Calculations on Cu3Co2Ni (P-3m1) with EAM (force field) yield a volume of 11.8 A^3/atom.
Calculations on hexagonal TiSiC2 (No. 186) with PET-OMat-S (machine-learned potential) yield a volume of 11.9 A^3/atom.
Calculations on orthorhombic Al7PAs6 (No. 44) (-0.5% biaxial strain parallel to (001)) with PBE yield a volume of 23.1 A^3/atom.
With PBE, we obtain for orthorhombic PbInPt (No. 74) a volume of 23.5 A^3/atom.